ordered Zr<sub>0.25</sub>Ti<sub>0.75</sub>N (C2/m) was studied in GGA-PBEsol, where its volume per atom equals 10 Å³/atom. NiRh<sub>4</sub>Y (Cmmm) was studied in GGA-PBE, where its volume per atom equals 16 Å³/atom.